Computed values

Formula, Space group, Case, Method, Remark, Result
tetragonal Cr1 Ga3 Ti4, No. 139, "substitutional Ta impurity at the Ti site, 1 out of 16", r2SCAN+SOC, -, density of states within about 0.4 eV of the Fermi level 0.641 states/eV per atom
VCo3Ga2, P4/mmm, "(110) surface, 3.8 Å film", DFT-r2SCAN, doubtful, net moment 0.50 μB/atom
tetragonal Mo1 O6 W1, No. 99, "substitutional vanadium impurity at the W site, 1 out of 4", PBE0, "doubtful: the moment doesn't fit the electron count, so bands are partly filled on this k-mesh", calculated widest gap near the Fermi level 0.839 eV; calculated gap between filled and empty levels 0.000 eV; net spin moment of the cell 0.500 μB; largest spin moment on one atom 0.130 μB
PtNi2Cu3, R-3m, -, DFT-PBEsol, -, energy of formation -0.03 eV/atom